Computed values

an N vacancy near the interface of SiO2 on Si3N4 (model 2) (4.9 Å into the amorphous Si3N4 from interface 2, at a site bonded to 3 Si) was studied in DFT-HSE06 (remark: one site in one model; a metastable level; the glass itself may hold the carrier; the carrier is trapped on other atoms nearby; its rebonding leaves an atom further out short of a bond; this method missed its lab check; includes rebonding), where its energy of the vertical +2 → +1 charge transition level measured from the valence band edge of amorphous Si3N4 equals 3.58 eV, its structural relaxation energy after vertical charging, q = +2 to q = +1 equals 2.66 eV, its energy of the vertical +1 → +2 charge transition level measured from the valence band edge of amorphous Si3N4 equals -0.89 eV, its structural relaxation energy after vertical charging, q = +1 to q = +2 equals 1.82 eV and its total mass-weighted displacement, +2/+1 equals 15.5 amu^½ Å.